Simulation summary

Calculations on the gas-phase reaction Si(tBu)4 → SiH(tBu)3 + Me2C=CH2 with ωB97M-V//PBE0-D3(BJ) (remark: not checked against measurements) yield a Δ‡H at 298 K (one step) of 384.5 kJ/mol, a single-step Gibbs free energy barrier at 298 K and 1 bar of 373 kJ/mol, a single-step Gibbs free energy barrier at 500 K and 1 bar of 368 kJ/mol and a single-step Gibbs free energy barrier at 700 K and 1 bar of 363 kJ/mol.